According to PBEsol ΔSCF on HSE06 geometries, a Zr atom (bonded to 6 O at 2.01 to 2.24 Å; 2.4 Å from the defect's centre; 1.5 Å into the orthorhombic Hf0.5Zr0.5O2 from the interface) at an O vacancy (charge +2; at the interface) in a stack of (100)-oriented orthorhombic Hf0.5Zr0.5O2 on amorphous Al2O3 (remark: atoms' shifts narrowly missed their lab check; one small model of the interface; the alloy is an ordered stand-in) has a Zr 3d core-level shift vs. the average line in pristine orthorhombic Hf0.5Zr0.5O2 of 0.22 eV, an initial-state part of the Zr 3d CLS referenced to the defect-free o-Hf0.5Zr0.5O2 mean line of 0.10 eV and a final-state part of the Zr 3d CLS vs. the mean line in the interior of defect-free o-Hf0.5Zr0.5O2 of 0.12 eV. According to DFT-HSE06, Cr on Ge's site in rutile GeO2 (space group P42/mnm) (charge -1, spin 3/2, about D2h symmetry) has an integrated spin density summed over all Cr sites of 2.81 electrons, an integrated spin density summed over all Ge sites of 0.03 electrons and an integrated spin density summed over all O sites of 0.16 electrons. According to optB86b-vdW on r²SCAN geometries, Fe diffusion via vacancies in MoP (space group P-6m2) (on the Mo sublattice, in a pair with one Mo vacancy) (remark: not checked against measurements) has an Eb(solute–vacancy), with Eb > 0 for attraction of 0.05 eV. At the PBEsol ΔSCF on r²SCAN+rVV10 geometries level, a Si atom (bonded to N and 3 C) of intact adsorbed SiMe3(NMe2) on bare Pt(111) (coverage 0.94 per nm²) (remark: its lab check passed, but had no case like this) shows a Si 2p3/2 binding energy (referenced to the Fermi level, calibrated to one measured line) of 100.51 eV.